AgIn5Te8 [P-42m], (103) surface, ending in 2 Te over In, from the bulk band edges; r²SCAN+rVV10; electron affinity 4.7 eV
ordered Ba₀.₂₅Sr₀.₇₅O [Cmmm], substitutional vanadium impurity at the Sr site, 2b (0.5, 0, 0); r²SCAN with HSE06 band edges; unpaired electrons (charge +3) 0.00; unpaired electrons (charge +2) 1; unpaired electrons (charge +1) 2; unpaired electrons (charge 0) 3
AgZnVO₄ [I4̄], Va_Zn center, chemical potential limit: equilibrium with host decomposition phases; r²SCAN with HSE06 band edges (remark: further charges may be stable); formation energy with Fermi level in mid gap 1.89 eV
Rb2TbYO4 [P-3m1], Y vacancy; r²SCAN with HSE06 band edges; emission width at 300 K (electron capture at charge -2) 0.54 eV